Simulation summary

Crystal; System; Theory; Remark; Result
substitutional O on the Ni site 4.4 Å below the Ni-terminated δ-Ni2Si(100) surface; axes b < a < c, O relaxes off the site; BEEF-vdW on rescaled rev-vdW-DF2 geometries; "the same calculation in rev-vdW-DF2 missed its lab check on pure metals; the clean slab may be magnetic"; substitution energy E_sub with μ_O = E(H2O) − E(H2) in the gas phase and μ_Ni from FM bulk Ni 2.71 eV
single Ru-for-Si substitution in the terminating Si plane of CoSi2(111); Ru relaxes off the site; rev-vdW-DF2; "this method missed its lab check on pure metals; the thin clean slab is slightly more stable with its upper planes slid"; "E_f(Ru_Si) with respect to solid Ru and Si 0.39 eV; E_seg (vs. equivalent site 6.1 Å deep, negative when this site is preferred) 0.00 eV"
single Cl_Sc defect 2.6 Å beneath the Sc-terminated ScSi(010) surface; axes c < a < b, Cl relaxes off the site; RPBE on rescaled rev-vdW-DF2 geometries; "the same calculation in rev-vdW-DF2 missed its lab check on pure metals; run without spin, though it may be magnetic; a whole plane shifted sideways, so it may depend on the slab's size"; formation energy of substitutional Cl on the Sc site relative to HCl(g) − 1/2 H2(g) and Sc(s) 4.01 eV
substitutional H at the Si site 0.6 Å below the Co/Si-terminated CoSi(100) surface; H sits at the side of the vacancy, whose formation is included; r2SCAN+rVV10 on rescaled rev-vdW-DF2 geometries; "the same calculation in rev-vdW-DF2 missed its lab check on pure metals; the slab may have a lower magnetic state; the clean slab may be magnetic"; substitution energy (H taken from gaseous ½ H2, Si returned to solid Si) 1.99 eV
Ti in place of one Si atom 1.9 Å below the Si-terminated TaSi2(10-12) surface; -; r2SCAN+rVV10 on rescaled rev-vdW-DF2 geometries; the same calculation in rev-vdW-DF2 missed its lab check on pure metals; "E_f(Ti_Si) with respect to solid Ti and Si 1.00 eV; E_seg (vs. equivalent site 4.2 Å deep, negative when this site is preferred) 0.07 eV"
single Ge-for-Mo substitution in the uppermost atomic plane of Mo(100); -; RPBE on rescaled rev-vdW-DF2 geometries; the same calculation in rev-vdW-DF2 missed its lab check on pure metals; "E_f(Ge_Mo) with respect to solid Ge and Mo -1.64 eV; E_seg (vs. equivalent site 4.6 Å deep, negative when this site is preferred) -2.11 eV"
Cl substituting for one Rh atom at a depth of 3.7 Å in Rh(100); -; RPBE on rescaled rev-vdW-DF2 geometries; the same calculation in rev-vdW-DF2 missed its lab check on pure metals; formation energy of substitutional Cl on the Rh site relative to HCl(g) − 1/2 H2(g) and Rh(s) 3.89 eV
substitutional W at the Ir site 4.4 Å below the Al/Ir-terminated IrAl(110) surface; -; rev-vdW-DF2; this method missed its lab check on pure metals; E_f(W_Ir) with respect to solid W and Ir 2.96 eV
single O-for-Si substitution in the terminating Si plane of NiSi2(111); O relaxes off the site; rev-vdW-DF2; this method missed its lab check on pure metals; "O-for-Si substitutional energy with μ(O) = E(H2O, gas) − E(H2, gas) and μ(Si) = E(solid Si) per atom 1.09 eV; E_seg (vs. equivalent site 4.6 Å deep, negative when this site is preferred) -0.44 eV"
B_Ru in Ru(10-10) (site depth 0.7 Å); -; rev-vdW-DF2; this method missed its lab check on pure metals; "formation energy of substitutional B at the Ru site relative to BH3(g) − 3/2 H2(g) and Ru(s) -0.28 eV; E_seg (vs. equivalent site 4.6 Å deep, negative when this site is preferred) -1.21 eV"
single Ti_Al defect 1.1 Å beneath the Al-terminated Al3Ti(110) surface; -; rev-vdW-DF2; this method missed its lab check on pure metals; "E_f(Ti_Al) with respect to solid Ti and Al 0.31 eV; E_seg (vs. equivalent site 4.0 Å deep, negative when this site is preferred) 0.02 eV"
Cl in place of one Ti atom 4.5 Å below the Ti(0001) surface; Cl relaxes off the site; rev-vdW-DF2; "this method missed its lab check on pure metals; magnetic, but relaxed without spin; a whole plane shifted sideways, so it may depend on the slab's size"; formation energy of substitutional Cl on the Ti site relative to HCl(g) − 1/2 H2(g) and Ti(s) 0.78 eV
Ru in place of one Ir atom in the top plane of the Ir(111) surface; -; BEEF-vdW on rescaled rev-vdW-DF2 geometries; the same calculation in rev-vdW-DF2 missed its lab check on pure metals; "E_f(Ru_Ir) with respect to solid Ru and Ir 0.09 eV; E_seg (vs. equivalent site 4.4 Å deep, negative when this site is preferred) 0.26 eV"
O in place of one N atom 0.8 Å below the N-terminated ε-TaN(10-11) surface; -; rev-vdW-DF2; this method missed its lab check on pure metals; "substitution energy (O taken from gaseous H2O minus H2, N returned to gaseous NH3 minus 3/2 H2) -0.30 eV; E_seg (vs. equivalent site 4.8 Å deep, negative when this site is preferred) -0.83 eV"
Mg_Pd in Pd(100) (site depth 1.9 Å); -; r2SCAN+rVV10 on rescaled rev-vdW-DF2 geometries; the same calculation in rev-vdW-DF2 missed its lab check on pure metals; "E_f(Mg_Pd) with respect to solid Mg and Pd -2.26 eV; E_seg (vs. equivalent site 3.9 Å deep, negative when this site is preferred) -0.12 eV"
substitutional Br at the Ni site 2.1 Å below the Al/Ni-terminated NiAl(110) surface; -; r2SCAN+rVV10 on rescaled rev-vdW-DF2 geometries; "the same calculation in rev-vdW-DF2 missed its lab check on pure metals; metastable, as a structure with a displaced host atom lies over 1 eV lower"; "E_sub (Br from HBr(g) − ½ H2(g), Ni to FM bulk Ni) 4.56 eV; E_seg (vs. equivalent site 4.2 Å deep, negative when this site is preferred) -0.90 eV"